DFT results

## bare GaN(10-10), etch step (*Cl)2(*N)GaCl → the surface without it + GaCl3(g) (GaCl3 leaving; once the site has reacted with 3 Cl2), 0.99 nm² cell
r2SCAN+rVV10 results
remark: not checked against measurements; it's only for a move to another site; the saddle may be that of another motion
activation barrier: 0.79 eV
reverse barrier (from an intermediate): 1.82 eV
overall barrier (largest rise from any state to a later one, desorption included): 3.09 eV

## (110) face of germanium capped with hydrogen atoms, reaction PH3(g) + H* → PH2* + H2(g) (exchange with a surface group; the two bonds swap partners) at a surface Ge atom, slab model with a 1.36 nm² lateral cell
ωB97M-V//r2SCAN+rVV10 with a CCSD(T) cluster correction results
remark: not checked against measurements
activation barrier (from the adsorbed state): 2.52 eV
transition-state energy (relative to the separated reactants): 2.35 eV
reverse barrier (from the adsorbed products): 2.67 eV
overall barrier (largest rise from any state to a later one, desorption included): 2.52 eV

## α-cristobalite SiO2(101) slab with 4.9 single Si–OH groups per square nanometer of surface, reaction O-SiH2(NEt2)* + NH2 → O-SiH(NEt2)* + NH3 (hydrogen abstraction by a radical; following O-H* + SiH2(NEt2)2 → O-SiH2(NEt2)* + HNEt2; the grafted Si is bonded to one O of the surface), simulation box cross-sectional area: 1.63 nm2
HSE06-D3(BJ)//r2SCAN+rVV10 with a CCSD(T) cluster correction results
remark: not checked against measurements; depends by tenths of an eV on whether the radical is hydrogen-bonded; depends on whether the radical takes a hydrogen bond
activation barrier (from the adsorbed state): 0.29 eV
transition-state energy (relative to the separated reactants): -0.06 eV
reverse barrier (from the adsorbed products): 1.13 eV
overall barrier (largest rise from any state to a later one, desorption included): 0.53 eV

## otherwise bare Si(001)-(2×1), reaction H* + H* → H2(g) (recombinative desorption) at neighbouring atoms of two dimers in one row (Si-H and C-H), slab model with a 2.36 nm² lateral cell
r2SCAN+rVV10 results
remark: this method missed its lab check on barriers; a state with two lone dangling bonds may have a lower, spin-polarized form
activation barrier: 2.88 eV
reverse barrier (from the adsorbed products): 0.92 eV